- rhenium adatom on molybdenum (110): transition-state theory on PBEsol with r2SCAN+rVV10's prefactor (remark: the same calculation in r2SCAN+rVV10 missed its lab check on barriers) adatom hop rate per path along the easy diffusion direction at 25 °C 0.035 s⁻¹, adatom hop rate per path along the easy diffusion direction at 100 °C 19 s⁻¹, adatom hop rate per path along the easy diffusion direction at 250 °C 25000 s⁻¹, adatom hop rate per path along the easy diffusion direction at 400 °C 1.3e+06 s⁻¹
- a single Sb adatom on Cu(110): transition-state theory on RPBE with r2SCAN+rVV10's prefactor (remark: the same calculation in r2SCAN+rVV10 missed its lab check on barriers) adatom hop rate per path along the easy diffusion direction at 25 °C 7.9e+06 s⁻¹, adatom hop rate per path along the easy diffusion direction at 100 °C 9.4e+07 s⁻¹, adatom hop rate per path along the easy diffusion direction at 250 °C 1.6e+09 s⁻¹, adatom hop rate per path along the easy diffusion direction at 400 °C 7.6e+09 s⁻¹